Simulation summary

- zinc-blende InP [F4̄3m], complex formed by interstitial H and interstitial H: r2SCAN (2+/0) charge transition level above the VBM -0.09 eV